- adsorbate-free Ge(100) with buckled Ge-Ge dimers in a p(2×2) arrangement, surface Ge atom (bonded to 3 Ge, and to Cl of the adsorbate; 0.6 Å below the adsorbate-free surface's top heavy atom) beside intact adsorbed AlCl3, adsorbate coverage of 0.78 per nm²: r2SCAN on r2SCAN+rVV10 geometries Bader charge of Ge (ground state) 0.24 e, Bader charge of Ge (with the core hole, counting its charge) 0.01 e